First-principles data

* ZrO$_2$ with an amorphous structure, reaction Zr-O + H2 → Zr-H + H-O of one molecule with one Zr-O bond, one 2.16 Å bond screened for low product energy, nearest neighbours 6 O for the attacked Zr and 3 Zr for the leaving O, whose remaining bonds lie 101° and 102° from this one: r2SCAN on r2SCAN+rVV10 geometries (remark: barely checked against measurements; a learned potential made the glass; other bonds change too; probably about 0.2 eV too low, to judge by coupled cluster on molecules; the search is unsure in glasses with a metal; the attacked bond doesn't fully break) activation barrier (from the molecule's lowest state beside the bond) 0.11 eV
* gas-phase dissociative ionization e⁻ + SiH2F(NsBu2) → SiH2F + NsBu2⁺ (rearranged) + 2 e⁻: ωB97M-V//ωB97X-D3(BJ) (remark: not checked against measurements) thermochemical threshold energy at 0 K 8.72 eV